With r²SCAN+U+rVV10, we obtain for monoclinic CrMn5O12 in C2/m, no. 12 a shear modulus μ of 46.7 GPa, a tensile modulus of 117 GPa, a Poisson's coefficient ν of 0.26, a theoretical density of 4.58 g/cm³, a bulk modulus of 45.0 GPa and a Ranganathan–Ostoja-Starzewski anisotropy index of 11.
Calculations on monoclinic Cu2NiSc8 in C2/m, no. 12 with r2SCAN yield a shear modulus μ of 35.8 GPa, a tensile modulus of 92.5 GPa, a Poisson's coefficient ν of 0.29, a theoretical density of 4.10 g/cm³, a bulk modulus of 73.8 GPa and a Ranganathan–Ostoja-Starzewski anisotropy index of 0.51.
Calculations on trigonal AlGa2Pd2 in P-3m1, no. 164 with r2SCAN yield a shear modulus μ of 52.1 GPa, a tensile modulus of 138 GPa, a Poisson's coefficient ν of 0.33, a theoretical density of 7.86 g/cm³, a bulk modulus of 132 GPa and a Ranganathan–Ostoja-Starzewski anisotropy index of 0.42.
Calculations on orthorhombic TiPr2O5 in Pnma, no. 62 with r2SCAN yield a shear modulus μ of 56.8 GPa, a tensile modulus of 149 GPa, a Poisson's coefficient ν of 0.31, a theoretical density of 5.60 g/cm³, a bulk modulus of 133 GPa and a Ranganathan–Ostoja-Starzewski anisotropy index of 0.30.
With r2SCAN, we obtain for tetragonal ordered CaPt2Ge0.5Si1.5 in P-4m2, no. 115 a shear modulus μ of 29.8 GPa, a tensile modulus of 83.3 GPa, a Poisson's coefficient ν of 0.40, a theoretical density of 9.54 g/cm³, a bulk modulus of 133 GPa and a Ranganathan–Ostoja-Starzewski anisotropy index of 5.5.
With r2SCAN, we obtain for rhombohedral FeV3Ta2 in R-3m, no. 166 a shear modulus μ of 93.2 GPa, a tensile modulus of 243 GPa, a Poisson's coefficient ν of 0.30, a theoretical density of 10.9 g/cm³, a bulk modulus of 208 GPa and a Ranganathan–Ostoja-Starzewski anisotropy index of 0.05.
Calculations on trigonal GaTi3CN in P-3m1, no. 164 with r2SCAN yield a shear modulus μ of 134 GPa, a tensile modulus of 323 GPa, a Poisson's coefficient ν of 0.20, a theoretical density of 5.46 g/cm³, a bulk modulus of 182 GPa and a Ranganathan–Ostoja-Starzewski anisotropy index of 0.04.
Calculations on hexagonal Mg3N2 in P63/mmc, no. 194 with r2SCAN yield a shear modulus μ of 79.6 GPa, a tensile modulus of 195 GPa, a Poisson's coefficient ν of 0.22, a theoretical density of 2.68 g/cm³, a bulk modulus of 116 GPa and a Ranganathan–Ostoja-Starzewski anisotropy index of 0.16. Experimentally, Mg3N2 (Ia-3) has a density of 2.71 g/cm³ (specific gravity).